DFT results

With DFT (r2SCAN), we obtain for Fe5Ni2Pt in #139 a Fermi-level DOS including spin-orbit effects of 0.59 per eV per atom and an atomization energy per atom with SOC of 4.79 eV atom⁻¹.
Calculations on Hf2NbTe in #123 with DFT (r2SCAN) yield a Fermi-level DOS including spin-orbit effects of 0.65 per eV per atom.